DFT results

PBEsol predicts that La-123 (Ba₂LaCu₃O₇) has a longest distance from Cu to its first shell of neighbours of 2.146 Å.
PBEsol predicts that orthorhombic Cu₂NiSn (space group Amm2) ((001) plane strained biaxially by -1%) has a longest distance from Cu to its first shell of neighbours of 2.871 Å and a strain normal to the (001) plane of 1.169 %.
PBEsol predicts that NaLiCu2Se2 (space group Immm) (+2% biaxial strain in the (001) plane) has a longest distance from Cu to its first shell of neighbours of 2.259 Å and a strain normal to the (001) plane of -1.901 %.
PBEsol predicts that monoclinic NiCu₃ (space group C2/m) ((001) plane strained biaxially by +1.5%) has a longest distance from Cu to its first shell of neighbours of 2.549 Å and a strain normal to the (001) plane of -1.823 %.
PBE gives ScCu3In2O6 (space group C2/m) (-2.25% uniaxial strain along [100]) a longest distance from Cu to its first shell of neighbours of 1.838 Å and a mean transverse strain of 0.961 %.
PBE predicts that orthorhombic Cu₃CSe (space group Amm2) (uniaxial strain ε = +1.6% along [010]) has a longest distance from Cu to its first shell of neighbours of 2.069 Å and a mean transverse strain of -0.641 %.
PBEsol predicts that orthorhombic Cu₆AlGe (space group Pmm2) ((100) plane strained biaxially by -2%) has a longest distance from Cu to its first shell of neighbours of 2.590 Å and a strain normal to the (100) plane of 1.494 %.
PBE gives orthorhombic AgCuO (space group Cmme) (uniaxial strain ε = +3.6% along [001]) a longest distance from Cu to its first shell of neighbours of 1.830 Å.
PBEsol gives orthorhombic Co₅Cu₃ (space group Fmm2) ((010) plane strained biaxially by -0.5%) a longest distance from Cu to its first shell of neighbours of 2.515 Å and a strain normal to the (010) plane of 0.322 %.
PBE+D3(BJ) predicts that orthorhombic Cu₆STe₅ (space group Pmm2) ((001) plane strained biaxially by +1.5%) has a longest distance from Cu to its first shell of neighbours of 2.692 Å and a strain normal to the (001) plane of -2.367 %.
PBEsol predicts that orthorhombic Pd₃AuCu₄ (space group Pmm2) (uniaxial strain ε = -2% along [001]) has a longest distance from Cu to its first shell of neighbours of 2.718 Å.
PBEsol gives CuGaCd (space group Pmmm) (-1.5% biaxial strain in the (001) plane) a longest distance from Cu to its first shell of neighbours of 2.732 Å.